Task: estimate the DFT-r2SCAN result for the (131) surface of MnCoB3 (space group Cmcm).
Answer: work function 4.9 eV